Computed values

| crystal | space group | case | method | remark | E<sub>vac</sub> − E<sub>F</sub> [eV] |
|---|---|---|---|---|---|
| HfNbIn | I4mm | (110) surface, 22.6 Å film | PBEsol | - | 4.49 |
| ScNbB3 | Cmcm | (001) surface, 7.8 Å film | HSE06 | - | 3.82 |
| C2 Ta2 V1 | R-3m, No. 166 | (11-20)-oriented surface, 6.1 Å film | HISS+SOC | - | 3.51 |
| ordered LaP<sub>0.5</sub>As<sub>0.5</sub> | P4/mmm, No. 123 | (110)-oriented surface, 9.1 Å film | WC | - | 3.51 |
| Cu1 H2 Ti2 | I4/mmm, No. 139 | (100)-oriented surface, 7.8 Å film | r²SCAN | - | 3.80 |
| Ni3AuSn6 | R-3m | (11-20) surface, 6.4 Å film | v2-sregTM | - | 4.49 |
| Rh1 Ru4 Ti5 | P4/mmm, No. 123 | (110)-oriented surface, 4.3 Å film | HSE06 | - | 4.38 |
| Ru1 Ta2 | P4/mmm, No. 123 | (110)-oriented surface, 6.7 Å film | LDA | - | 4.77 |
| Co1 I1 Te1 | Pmmn, No. 59 | two-dimensional crystal, 1 layer | r²SCAN+rVV10 | - | 5.27 |
| Al1 Ni3 U2 | P6<sub>3</sub>/mmc, No. 194 | (10-10)-oriented surface, 13.4 Å film | LDA | doubtful | 3.62 |
| Pd2SnP | Pnma | (100) surface, 13.8 Å film | PBEsol | - | 4.37 |
| TiGa2 | I41/amd | (001) surface, 18.1 Å film | PBEsol | - | 4.11 |
| Bi3 Ca2 In2 | C2/m, No. 12 | (110)-oriented surface, 8.7 Å film | r²SCAN+D3(BJ)+SOC | - | 3.65 |
| B4P2AsSb | R3m | (11-20) surface, 5.1 Å film | vdW-DF2 | - | 5.58 |
| Ni1 P2 W1 | P6<sub>3</sub>/mmc, No. 194 | (10-10)-oriented surface, 14.4 Å film | PBEsol | - | 5.07 |
| Mn2CoSn | F-43m | (110) surface, 4.2 Å film | optPBE-vdW | - | 4.40 |
| Au1 Hg1 S1 | C2/m, No. 12 | (001)-oriented surface, 19.4 Å film | EV93 | - | 4.24 |
| Mg4RhAu2Ag | R-3m | (11-20) surface, 6.8 Å film | PBEsol | - | 4.19 |
| Ni4 Pt3 | Immm, No. 71 | (010)-oriented surface, 5.4 Å film | WC | - | 4.83 |
| Mn1 Nb1 Ru1 Ti1 | P4mm, No. 99 | (110)-oriented surface, 15.0 Å film | r²SCAN | - | 4.53 |
| Al8 Rh1 | I4/mmm, No. 139 | (100)-oriented surface, 12.6 Å film | r²SCAN | - | 3.99 |
| Mg1 Ni2 Sc3 | P4/mmm, No. 123 | (101)-oriented surface, 9.1 Å film | TASK | - | 3.19 |
| Ca1 Ga3 Rh1 | I4mm, No. 107 | (100)-oriented surface, 12.6 Å film | r²SCAN+rVV10 | doubtful: the cell's symmetry or starting geometry may have kept it from a lower structure | 3.77 |
| Ag1 Ti1 Zr1 | P4/nmm, No. 129 | (110)-oriented surface, 9.8 Å film | r²SCAN+D3(BJ)-ATM | - | 4.11 |